At the B2GP-PLYP-D3(BJ)//ωB97X-D3(BJ) level, the gas-phase dissociative ionization e⁻ + PdCp(NH2) → Pd(NH2)⁺ + Cp + 2 e⁻ (remark: not checked against measurements) shows a thermochemical threshold energy at 0 K of 10.41 eV.